Calculated properties

HSE06 gives substitutional Cl (ClC) in diamond (C) an emission FWHM at 300 K for electron capture in charge state +1 of 0.57 eV.
rev-vdW-DF2 gives SiOC(CH3)(CHC(CH3)(O)) adsorbed on Ni/Si-terminated NiSi(010) (axes b < a < c) (remark: some starts fell apart, so it may be short-lived) a nearest-neighbour C_ads–Si_surf distance of 1.99 angstrom, a nearest-neighbour O_ads–Si_surf distance of 1.68 angstrom, a nearest-neighbour Si_ads–Ni_surf distance of 2.22 angstrom, a shortest Si-Si bond length at the adsorbate/surface interface of 2.37 angstrom, a longest carbon-carbon bond length in the adsorbate of 1.53 angstrom and a largest C-O bond length inside the adsorbate of 1.45 angstrom.
HISS gives O vacancy with added H near the amorphous Al2O3/amorphous InGa3Zn2O8 interface (depth in a-InGa3Zn2O8 = 0.8 Å, relative to interface 2) (remark: one site in one model; shallow levels aren't counted; the passivant doesn't stay bonded at the defect; includes a wider rearrangement of the stack) a stable charge q between the valence and conduction band edges of a-InGa3Zn2O8 of 3 e.
harmonic transition-state theory on rev-vdW-DF2 predicts that WHBr(ads) → WBr(ads) + H(ads) on the W(110) surface (remark: this method missed its lab check on barriers) has a 200 °C forward rate constant, log10(k/s⁻¹) of 7.2, a 300 °C forward rate constant, log10(k/s⁻¹) of 8.3, a 400 °C forward rate constant, log10(k/s⁻¹) of 9.0 and a log10(k_rev/s⁻¹) at 300 °C, per site at unit coverages of 9.7.
transition-state theory on rev-vdW-DF2//r2SCAN+rVV10 gives the reaction O-H* + HfCp2Cl2 → O-Hf(C5H5)Cl2* + CpH (HfCp2Cl2 = dichlorobis(cyclopentadienyl)hafnium) at a full inhibitor layer of (dimethylamino)trimethylsilane (bound by SiMe3(NMe2) + H* → SiC3H9* + C2H7N; 2.5 per nm²) on a-HfO2 (6.7 OH/nm²) (1.19 nm² supercell, gas pressure 10 Pa) (remark: not checked against measurements; from a constrained structure, not a true saddle; one patch of a glass that a learned potential made; other bonds change too; with estimated vibrations) a log10 of the net rate per site in s⁻¹ at 150 °C, ignoring competing reactions of -29.4, a log10 of the net rate per site in s⁻¹ at 250 °C, ignoring competing reactions of -24.2 and a log10 of the net rate per site in s⁻¹ at 350 °C, ignoring competing reactions of -20.7.
r2SCAN+rVV10 gives SiMe3(NMe2) adsorbed on bare Ti(0001) (coverage 0.84 per nm², intact) (remark: the slab's magnetism is unchecked; the slab's magnetism is probably much exaggerated; at best metastable, as a reacted form is lower in r2SCAN+rVV10) a shortest interfacial N-Ti bond, adsorbate N to substrate Ti of 2.41 angstrom, a largest change in Si-N bond length on adsorption of 0.080 angstrom, a largest change in C-N bond length on adsorption of 0.035 angstrom and a largest change in C-H bond length on adsorption of 0.011 angstrom.
LDA gives rutile TiO2 with 2 Si for Ti in 8 formula units (one quasi-random cell, stress-free, space group Cm, the ideal rutile cell's axes a ≤ b, single domain at 0 K and fixed strain) (remark: the same calculation in r2SCAN+rVV10 missed its lab check; a very soft mode makes the permittivity uncertain along one axis; the cell is polar, so this may be a frozen ferroelectric's response; its symmetry isn't settled; undoped rutile TiO2 comes out much too soft) a lowest principal value of the static dielectric constant κ of 53.1, a median eigenvalue of the static permittivity tensor ε_s of 64.1 and a largest principal static dielectric constant of 680.
r2SCAN predicts that polar orthorhombic (Pca21) ZrO2 with La on 6.25% of the cation sites and compensating vacancies on 1.56% of the O sites ((111) film, 0% epitaxial strain, one Zr30La2O63 SQS supercell) (remark: not checked against measurements) has a calculated band gap E_g (counting any defect levels) of 3.88 eV.